| Formula | Symmetry | System | Method | Remark | Result |
|---|---|---|---|---|---|
| B2 ScRu | Pm-3m | - | RPBE | not checked against measurements | product ρλ of resistivity and mean free path (constant mean free path) 6.45 ×10⁻¹⁶ Ω m² |
| TaN/Al0.67Sc0.33N/TaN stack in short circuit ((0001)-oriented wurtzite film, N-terminated (111) electrodes) | - | thickness 8 cation layers, zigzag-chain ordering of the minority cation, B1-TaN strained to the film's in-plane lattice, single domain, abrupt interfaces, P pointing from the first layer to the last | r²SCAN+rVV10 | not checked against measurements; the electrode is strained by up to 5.4%; an electrode reconstructed | out-of-plane polar cation-anion offset in cation plane 1 0.44 Å; out-of-plane polar cation-anion offset in cation plane 2 0.51 Å; out-of-plane polar cation-anion offset in cation plane 3 0.51 Å; out-of-plane polar cation-anion offset in cation plane 4 0.51 Å; out-of-plane polar cation-anion offset in cation plane 5 0.51 Å; out-of-plane polar cation-anion offset in cation plane 6 0.51 Å |
| formation of the RuCl2⁺/Br⁻ ion pair in electron collisions with free RuCl2Br molecules | - | - | ωB97M-V//ωB97X-D3(BJ) | not checked against measurements | thermochemical threshold energy at 0 K 8.29 eV |
| gallium monoarsenide | - | potassium replacing gallium (K_Ga), 1E20 defects/cm3 of charge -2, K relaxes away from the ideal site, phonon scattering by carriers not included | r²SCAN + T-matrix and Boltzmann transport | this method missed its lab check on dopants that give free carriers; the defect's scattering is probably a little low; rough, as an atom is too loosely held to be harmonic | mean phonon-defect scattering rate from the force-constant change alone (0.5 THz) 0.33 ns⁻¹; mean phonon-defect scattering rate from the force-constant change alone (1 THz) 250 ns⁻¹; mean phonon-defect scattering rate from the force-constant change alone (1.5 THz) 54 ns⁻¹; mean phonon-defect scattering rate from the force-constant change alone (2 THz) 100 ns⁻¹; mean phonon-defect scattering rate from the force-constant change alone (3 THz) 77 ns⁻¹; mean phonon-defect scattering rate from the force-constant change alone (4 THz) 36 ns⁻¹ |
| amorphous SiO2 with 4.1 OH per nm² | - | band of the C-C stretch of CH bonded to two C and Hf (mixed with the skeletal bend at Hf bonded to five C, N and two O; the lower in wavenumber of 2 such; one mode per cell) at the reacting site after the step O-H* + O-Hf(C5H5)(NMe2)2* → (O)2Hf(C5H5)(NMe2)* + HNMe2 (earlier: HfCp(NMe2)3 binds at O-H and loses NMe2 as HNMe2), 1.5 nm² cell | PBEsol | not checked against measurements; one small patch, and a learned potential made the glass; the product may have lower forms; rough, from few k-points | infrared intensity (per cell, summed over both in-plane directions) 1.5 km/mol |
| protonolysis reaction MoOF4(g) + HI(g) → MoOF3I(g) + HF(g) | - | - | ωB97M-V//ωB97X-D3(BJ) | - | Eckart tunneling factor at the highest transition state (100 °C) 1.4; Eckart tunneling factor at the highest transition state (200 °C) 1.2; Eckart tunneling factor at the highest transition state (300 °C) 1.2; Eckart tunneling factor at the highest transition state (400 °C) 1.1 |
| formation of the Sn(OH)3⁺/Cl⁻ ion pair in electron collisions with free SnCl(OH)3 molecules | - | - | r²SCAN-D4//ωB97X-D3(BJ) | not checked against measurements | thermochemical threshold energy at 0 K 8.22 eV |
| SiC | F-43m | interstitial H at the antiphase boundary on (110), after sliding sideways from the ideal structure, charge +1 | HSE06 on r²SCAN geometries | not checked against measurements | segregation energy (on the lowest site in the fault, negative if bound) -0.760 eV |
| RuAl(110) (clean surface) | - | F atom (bonded to Al and Ru of the surface) of reacted MoF6 (split into F5Mo (on Al and Ru) and F (on Al and Ru)), adsorbed at a surface density of 1.00 × 10¹⁴ per cm² | r²SCAN ΔSCF on r²SCAN+rVV10 geometries | not checked against measurements; other products may be lower | core-level F 1s binding-energy shift (relative to F bonded to Mo in gaseous MoF6, after adding the adsorbate-free surface's work function) -4.17 eV; initial-state part of the F 1s shift (relative to F bonded to Mo in gaseous MoF6, after adding the adsorbate-free surface's work function) -1.62 eV; final-state (screening) part of the F 1s shift (relative to F bonded to Mo in gaseous MoF6, after adding the adsorbate-free surface's work function) -2.55 eV |
| V_O in a-Ga-Zn-O (Ga:Zn = 1:5) | - | - | HSE06 (relaxed in HSE06) | a learned potential made the glass; probably too shallow; leaves out levels buried in the valence band | standard deviation over sites of the filled Kohn-Sham defect level (charge 0) 0.34 eV |
| the gas-phase reaction CH3C(CH2)NC(CH3)NC(CH3)CH3 → CH3C(CH2)NCNC(CH3)CH3 + CH3 | - | - | PBE0-D3(BJ) | not checked against measurements | reaction enthalpy at 298 K 322.8 kJ/mol; reaction entropy at 298 K and 1 bar 184 J/(mol K) |
| amorphous In-Ga-Zn oxide (In:Ga:Zn = 2:1:1) | - | O atom (bonded to 1 Ga and 2 Zn; 3.32 Å from the defect) at interstitial H (charge -1; as a hydroxyl; nearest metals Zn at 2.5 Å, Zn at 2.6 Å, In at 2.6 Å, In at 2.8 Å and Ga at 2.8 Å) | r2SCAN | such values missed their lab check; a learned potential made the glass; metals trap two of the electrons, and in HSE06 such forms are almost never as stable as charge +1; includes a lasting rearrangement of the glass | quadrupole coupling C_Q of ¹⁷O 3.98 MHz; field-gradient asymmetry η 0.77 |